{"compound": "AlB2-type VB2", "space_group": "P6/mmm", "method": "DFT (r2SCAN)", "highest phonon energy ħω_max [meV]": 120}